Simulation summary

| formula | space group | case | method | remark | result |
|---|---|---|---|---|---|
| Re4CoNiSn6 | Immm | - | PBEsol | - | density of states within about 0.4 eV of the Fermi level 0.682 states/eV per atom; shear modulus (Hill average) 73.20 GPa; Young's modulus (Hill average) 190.8 GPa; highest zone-centre vibration of the computed cell 226.2 cm⁻¹; Poisson's ratio (Hill average) 0.303; longitudinal speed of sound in a polycrystal 4.755 km/s |
| Heusler Co2FeSi | - | (001) biaxial strain, ε = +0.75% | PET-OMat-S (machine-learned potential) | - | energy relative to the unstrained cell 0.531 meV/atom; mean in-plane stress, positive in tension 1.077 GPa |
| Ca2RuH6 | Fm-3m | on the lattice of Sr2RuH6 | GW (G0W0@PBE) | - | calculated band gap 3.68 eV |
| HfTiInAl | P4mm | - | HSEsol | - | density of states within about 0.2 eV of the Fermi level 0.548 states/eV per atom; mean Fermi velocity 4.334 10⁵ m/s |
| Cd5Cu | P4/mmm | on the lattice of Au5Cu | PET-MAD-S 1.6 (machine-learned potential) | without LO-TO splitting | highest zone-center phonon frequency 210 cm-1 |
| Ru3ZrSi2 | P-3m1 | - | r2SCAN | - | formation energy -0.73 eV/atom |
| Li3PS4 | I-43m | - | PBEsol | - | static dielectric constant 59.8 |
| beta-TaNO | P21/c | (010) biaxial strain, ε = -0.8% | PBEsol | - | lowest optical phonon at the zone centre (negative if imaginary) 131.0 cm⁻¹; mean electronic relative permittivity 8.915; long-wavelength refractive index (mean over directions) 2.986 |
| Al5P4As | I-4m2 | at 3 GPa | vdW-DF3-opt1 | - | calculated band gap 1.41 eV |
| In2GaP3 | P3m1 | (0001) biaxial strain, ε = -0.75% | GFN1-xTB (tight binding) | - | volume 24.6 Å³/atom |
| Ga2AlBP4 | Amm2 | - | r2SCANh | - | calculated smallest direct gap 1.762 eV |
| K4AuHCl2 | P2/m | - | r2SCAN+D3(BJ)-ATM | - | volume 30.6 Å³/atom |